Calculated properties

compound	symmetry	theory	remark	result
W3MoSe8	P6_3/mmc	PBE+D3(BJ)	-	atomic volume 19.8 Å³/atom
K6MgTe4	P6_3mc	PBE+D3(BJ)	doubtful: it includes the strain energy of another functional's geometry	heat of formation -1.06 eV/atom
Cd3SSe2	Cm	r²SCAN	-	atomic volume 27.7 Å³/atom
Ca2ZrPbO6	P4/mmm	PBE	-	average electron effective mass 0.33 m₀